Formula; Space group; Case; Theory; Refractive index at 248 nm on HSE06's bands; Birefringence at 248 nm on HSE06's bands
rhombohedral RbPd2Te3; R-3m; wavelength: 248; HSE06; 2.07; 0.526